Simulation summary

PBEsol on rescaled r²SCAN geometries predicts that a freestanding [100]-oriented nanowire, 0.44 nm in diameter, of NbAs (niobium arsenide) (I41md) (3 atoms per repeat, as NbAs2) (remark: this method missed its lab check on elements' work functions) has a work function of 4.31 eV.
RPBE on rescaled r²SCAN geometries predicts that a freestanding 4.91-nm-thick (111)-oriented thin film of CoSi2 (cobalt disilicide) (Fm-3m) (48 atomic layers, both faces Si-terminated and cut 0.77 Å above the next Co layer) (remark: this method missed its lab check on elements' work functions) has a work function of 4.99 eV.
r²SCAN+rVV10 gives a pseudomorphic V overlayer on clean MgO(100) (1 monolayer) a work function of 3.38 eV, a shortest distance from the first layer to substrate O of 2.13 Å, a magnitude of the top layer's Hirshfeld spin moment per atom of 2.86 μB and a top layer's d-band centre relative to the Fermi level of 0.74 eV.
DFT (r2SCAN) gives a free-standing 1.9 nm thick (111) film of Ag (Fm-3m) (8 atomic layers) (remark: this method missed its lab check on elements' work functions) a work function of 4.37 eV.
r²SCAN+rVV10 gives a fully strained (unrelaxed in-plane) epitaxial Ir layer on Cu(111) (2 monolayers) (remark: a stack has a lower form in a 2×2 cell) a work function of 5.63 eV, a shortest distance from the first layer to substrate Cu of 2.66 Å, a Bader charge per atom of the first layer of -0.08 e, a magnitude of the top layer's Hirshfeld spin moment per atom of 0.00 μB and a top layer's d-band centre relative to the Fermi level of -2.85 eV.
rev-vdW-DF2 predicts that Si-terminated IrSi(011) bearing a SiCl adlayer (axes b < a < c) (1.57 nm² cell) has a work function (5.1 per nm²) of 5.19 eV, a mean Bader charge per adsorbate (5.1 per nm²) of 0.52 e, a work function (5.7 per nm²) of 5.21 eV, a mean Bader charge per adsorbate (5.7 per nm²) of 0.42 e, a work function (6.4 per nm²) of 5.32 eV and a mean Bader charge per adsorbate (6.4 per nm²) of 0.38 e.
rev-vdW-DF2 gives an adlayer of atomic I on Al/Ni-terminated NiAl(110) (0.94 nm² cell) a work function (7.5 per nm²) of 4.77 eV, a mean Bader charge per adsorbate (7.5 per nm²) of -0.46 e, a work function (8.5 per nm²) of 5.38 eV and a mean Bader charge per adsorbate (8.5 per nm²) of -0.45 e.
RPBE//r²SCAN+rVV10 gives Cl adsorbed on clean Al(110), coverage 2.2 nm⁻² (0.90 nm² cell) (remark: r2SCAN+rVV10 missed its lab check on level shifts) a work function of 4.96 eV and a change in work function from the unmodified surface of 0.93 eV.
rev-vdW-DF2//r²SCAN+rVV10 predicts that H adsorbed on clean W(110), coverage 28.3 nm⁻² (0.85 nm² cell) (remark: r2SCAN+rVV10 missed its lab check on level shifts) has a work function of 4.56 eV and a change in work function from the unmodified surface of -0.44 eV.
r²SCAN+rVV10 predicts that single Ir atom on freestanding graphene with an alternating N/O-substituted divacancy of 4 rim atoms (where it lands, in a periodic sheet of 70 atoms) has a work function (on the atom's side) of 3.75 eV.
rev-vdW-DF2 gives the CH3O(ads) layer on TiSi(210) (Si-term., b < c < a) (0.97 nm² cell) a work function (1.0 per nm²) of 4.27 eV, a mean Bader charge per adsorbate (1.0 per nm²) of -0.50 e, a work function (2.1 per nm²) of 4.03 eV, a mean Bader charge per adsorbate (2.1 per nm²) of -0.51 e, a work function (3.1 per nm²) of 3.90 eV and a mean Bader charge per adsorbate (3.1 per nm²) of -0.52 e.
rev-vdW-DF2 gives adsorbed layer of F atoms on Si-terminated NiSi2(111) (1.15 nm² cell) (remark: the surface itself rearranges; may be far too high, as forms that rebuild the surface were set aside) a work function (17.4 per nm²) of 6.95 eV, a mean Bader charge per adsorbate (17.4 per nm²) of -0.83 e, a work function (18.2 per nm²) of 6.90 eV and a mean Bader charge per adsorbate (18.2 per nm²) of -0.83 e.
r²SCAN+rVV10 gives an inhibitor layer of chlorotrimethylsilane (bound by SiMe3Cl → SiC3H9* + Cl*) on bare TiN(100) surface (1.78 nm² cell, 0.6 molecules per nm²) (remark: its electronic state is in doubt) a work function of 3.66 eV.
DFT (r2SCAN) predicts that a freestanding 1.89-nm-thick (111)-oriented thin film of Al3Sc (scandium trialuminide) (Pm-3m) (8 atomic layers, with 3.5 O atoms/nm² adsorbed in an ordered layer on the top face) (remark: this method missed its lab check on elements' work functions) has a work function (mean of the top and bottom faces) of 4.32 eV.
DFT (r2SCAN) gives a freestanding 0.18-nm-thick (100)-oriented thin film of Cu (copper) (Fm-3m) (1 atomic layer) (remark: this method missed its lab check on elements' work functions) a work function of 4.98 eV.
r²SCAN+rVV10 predicts that a lone Ag atom on free-standing graphene with a single C vacancy, strained by +4% biaxially (where it lands, in a periodic sheet of 71 atoms) has a work function (on the atom's side) of 4.22 eV.